Calculated properties

formula  space group  theory  result
Co1 Fe1 V1 Zn1  F4̄3m  r²SCAN  unscreened free-carrier plasma energy ħω_p 2.89 eV; lowest plasmon energy 15.94 eV; solar absorptance αs (opaque) 40 %; visible transmittance T_vis at a film thickness of 10 nm 13 %; average imaginary part of the interband relative permittivity (800–2500 nm) 40
Al3 Ge4 Tb2  Cmce  r²SCAN  unscreened free-carrier plasma energy ħω_p 3.67 eV; lowest of the three principal unscreened plasma energies 1.90 eV; lowest plasmon energy 15.95 eV; solar absorptance αs (opaque) 37 %; visible transmittance T_vis at a film thickness of 10 nm 12 %; energy width ΔE of the hyperbolic window 0.00 eV
Al1 Au4 Ba2 Sn3  P4̄m2  r²SCAN  unscreened free-carrier plasma energy ħω_p 4.87 eV; lowest of the three principal unscreened plasma energies 4.14 eV; lowest plasmon energy 11.05 eV; localised surface plasmon Q factor (−ε1/ε2) for 633 nm light 0.13; solar absorptance αs (opaque) 40 %; visible transmittance T_vis at a film thickness of 10 nm 28 %
Cr1 Ni3  I4/mmm  r²SCAN  unscreened free-carrier plasma energy ħω_p 3.85 eV; lowest of the three principal unscreened plasma energies 3.30 eV; lowest plasmon energy 10.99 eV; localised surface plasmon Q factor (−ε1/ε2) for 633 nm light 0.14; solar absorptance αs (opaque) 33 %; visible transmittance T_vis at a film thickness of 10 nm 12 %
Au3 Bi1  R3̄m  r²SCAN  unscreened free-carrier plasma energy ħω_p 3.64 eV; lowest of the three principal unscreened plasma energies 3.48 eV; lowest plasmon energy 10.75 eV; localised surface plasmon Q factor (−ε1/ε2) for 633 nm light 0.13; solar absorptance αs (opaque) 39 %; visible transmittance T_vis at a film thickness of 10 nm 18 %
Ag4 Al5 Ca2  Fmmm  r²SCAN  unscreened free-carrier plasma energy ħω_p 3.64 eV; lowest of the three principal unscreened plasma energies 3.14 eV; lowest plasmon energy 11.35 eV; localised surface plasmon Q factor (−ε1/ε2) for 633 nm light 0.25; solar absorptance αs (opaque) 37 %; visible transmittance T_vis at a film thickness of 10 nm 23 %
Al3 Ir1 Nb12  Pmmm  r²SCAN  unscreened free-carrier plasma energy ħω_p 2.98 eV; lowest of the three principal unscreened plasma energies 2.70 eV; lowest plasmon energy 19.73 eV; localised surface plasmon Q factor (−ε1/ε2) for 633 nm light 0.20; solar absorptance αs (opaque) 34 %; visible transmittance T_vis at a film thickness of 10 nm 15 %
As1 Ga1 Pd2 Sr1  P4/nmm  r²SCAN  unscreened free-carrier plasma energy ħω_p 4.77 eV; lowest of the three principal unscreened plasma energies 4.21 eV; lowest plasmon energy 13.61 eV; localised surface plasmon Q factor (−ε1/ε2) for 633 nm light 1.1; solar absorptance αs (opaque) 36 %; visible transmittance T_vis at a film thickness of 10 nm 51 %
Au3 Cu1 Pd4  I4/mmm  r²SCAN  unscreened free-carrier plasma energy ħω_p 6.05 eV; lowest of the three principal unscreened plasma energies 5.83 eV; localised surface plasmon Q factor (−ε1/ε2) for 633 nm light 0.52; solar absorptance αs (opaque) 33 %; visible transmittance T_vis at a film thickness of 10 nm 29 %; energy width ΔE of the hyperbolic window 0.00 eV
YSc2Zn6  P6/mmm  r²SCAN  unscreened free-carrier plasma energy ħω_p 5.20 eV; lowest of the three principal unscreened plasma energies 4.42 eV; lowest plasmon energy 13.69 eV; localised surface plasmon Q factor (−ε1/ε2) for 633 nm light 0.55; solar absorptance αs (opaque) 40 %; visible transmittance T_vis at a film thickness of 10 nm 43 %
As1 Hf1 Ti1  P4/nmm  r²SCAN  unscreened free-carrier plasma energy ħω_p 3.90 eV; lowest of the three principal unscreened plasma energies 2.55 eV; lowest plasmon energy 19.57 eV; solar absorptance αs (opaque) 45 %; visible transmittance T_vis at a film thickness of 10 nm 26 %; energy width ΔE of the hyperbolic window 0.00 eV
La1 Pd1 Zn3  Cmcm  r²SCAN  unscreened free-carrier plasma energy ħω_p 3.61 eV; lowest of the three principal unscreened plasma energies 2.82 eV; lowest plasmon energy 11.08 eV; localised surface plasmon Q factor (−ε1/ε2) for 633 nm light 0.55; solar absorptance αs (opaque) 33 %; visible transmittance T_vis at a film thickness of 10 nm 27 %
Ho1 Ni1 Sn1  P6̄2m  r²SCAN  unscreened free-carrier plasma energy ħω_p 2.96 eV; lowest of the three principal unscreened plasma energies 2.47 eV; lowest plasmon energy 14.77 eV; solar absorptance αs (opaque) 46 %; visible transmittance T_vis at a film thickness of 10 nm 27 %; energy width ΔE of the hyperbolic window 0.00 eV
Ge1 Mg2 Pt9  P4/mmm  r²SCAN  unscreened free-carrier plasma energy ħω_p 4.46 eV; lowest of the three principal unscreened plasma energies 3.85 eV; lowest plasmon energy 20.23 eV; solar absorptance αs (opaque) 38 %; visible transmittance T_vis at a film thickness of 10 nm 12 %; energy width ΔE of the hyperbolic window 0.00 eV
Rh1 V1 Zr2  P4/mmm  r²SCAN  unscreened free-carrier plasma energy ħω_p 3.23 eV; lowest of the three principal unscreened plasma energies 2.85 eV; lowest plasmon energy 12.46 eV; localised surface plasmon Q factor (−ε1/ε2) for 633 nm light 0.11; solar absorptance αs (opaque) 42 %; visible transmittance T_vis at a film thickness of 10 nm 23 %
La2 Pt5 Zn5  Pmmm  r²SCAN  unscreened free-carrier plasma energy ħω_p 4.69 eV; lowest of the three principal unscreened plasma energies 3.55 eV; lowest plasmon energy 11.87 eV; localised surface plasmon Q factor (−ε1/ε2) for 633 nm light 0.58; solar absorptance αs (opaque) 35 %; visible transmittance T_vis at a film thickness of 10 nm 37 %